DFT results

Compound & Space group & Method & Remark & Result \\
\hline
monoclinic neodymium tantalate & P2$_1$/c & DFT (r2SCAN) & 4f levels left out & computed energy gap 3.2 eV \\
tetragonal AgAu$_3$InPd$_5$ & P4/nmm & DFT (r2SCAN) & - & shear modulus 36 GPa; elastic modulus 100 GPa \\
tetragonal InMo$_2$NaO$_8$ & I$\bar{4}$ & hybrid DFT (HSE06) & - & computed energy gap 3.4 eV \\
tetragonal Al$_2$Be$_8$Mg$_7$P$_{32}$Si$_{15}$ & P$\bar{4}$ & LAK & - & calculated density 2.34 g/cm^3; energy above the lowest-energy combination of other phases 58 meV/atom \\
LiLuMgN2 & P3m1 & hybrid DFT (HSE06) & - & computed lowest direct bandgap 3.99 eV; computed energy gap including spin-orbit interaction 3.29 eV \\
GdGe39SbTe8Se31 & P1 & hybrid DFT (HSE06) & - & computed energy gap 1.2 eV \\
NdThNi$_{4}$ & P6/mmm & DFT-PBEsol & 4f moments left out & net magnetic moment μ 0.0 μ_B/atom \\
rhombohedral Bi$_{17}$Se$_4$ & R$\bar{3}$m & r2SCAN+D4 & - & calculated density 9.03 g/cm^3; energy above the lowest-energy combination of other phases 32 meV/atom; Fermi-level density of states 0.19 per eV per atom \\
rhombohedral Ba$_4$HfO$_6$ (11$\bar{2}$0) surface & R$\bar{3}$c & DFT (r2SCAN) & - & surface energy 0.7 J m⁻² \\
Zn$_{3}$PtYSr$_{2}$K & P3m1 & DFT (r2SCAN) & - & B$_0$ 21 GPa \\
monoclinic Ca$_3$MgO$_{16}$Te$_4$ & P2 & DFT (r2SCAN) & - & r2SCAN electronic dielectric constant 3.32 \\
BeHgTe2 & No. 122 & DFT (r2SCAN) & - & r2SCAN electronic dielectric constant 9.46 \\
tetragonal Ge$_9$Sn & I$\bar{4}$m2 & r2SCAN+rVV10 & - & formation energy 0.0 eV/atom \\
β-platinum(IV) oxide & Pnnm & DFT (r2SCAN) & - & net magnetic moment μ 0.0 μ_B/atom \\
triclinic GaGe$_4$RbSe$_{10}$ & P$\bar{1}$ & r2SCAN+rVV10 & - & net magnetic moment μ 0.0 μ_B/atom \\
orthorhombic Ag$_2$O$_7$Si$_3$ & Cmc2$_1$ & DFT (r2SCAN) & - & calculated density 3.98 g/cm^3; energy above the lowest-energy combination of other phases 34 meV/atom; cohesive energy 5.55 eV/atom \\